DFT results

r2SCAN+rVV10 predicts that a surface Al atom (bonded to 9 Al, and to O of the adsorbate; level with the adsorbate-free surface's top heavy atom; one of 4 alike) beside the adsorbed product of the step O2 → O* + O* (O2 dissociates at its O-O bond) on bare Al(111) (coverage 0.91 per nm²) (remark: the product may have lower forms) has a minimum Al–Al bond length of 2.76 Å, a longest Al–Al bond of 3.00 Å and a length of the Al-O bond to the adsorbed species of 1.84 Å.